fcc aluminum by PBEsol+D3(BJ) (remark: doubtful) → mean Fermi velocity 14.21 10⁵ m/s